Calculated properties

Within r2SCAN on HSE06 geometries, a Pd_Ga center in GaP (gallium(III) phosphide) (charge 0, spin 3/2, about Td symmetry, nucleus: P with 4 Ga at 2.36 to 2.37 Å, 5.94 Å from the atom with the most spin, mean of 12 alike) (remark: the ground state is unsure; the isotropic part lacks core polarization) is found to have an A_iso(³¹P) of 17.2 MHz and a ³¹P dipolar HFC A_dip (A∥ = A_iso + 2A_dip) of 4.14 MHz.
The (P_Si + Al_Si) complex in HfSiO₄ (hafnium orthosilicate) [I4₁/amd] (charge -1, spin 1/2, about C1 symmetry, nucleus: P with 4 O at 1.60 to 1.69 Å, part of the defect and with the most spin) was studied in HSE06 hybrid DFT (remark: this charge is never the stable one; the isotropic part lacks core polarization), where its A_iso(³¹P) equals 2937 MHz and its ³¹P dipolar HFC A_dip (A∥ = A_iso + 2A_dip) equals 130 MHz.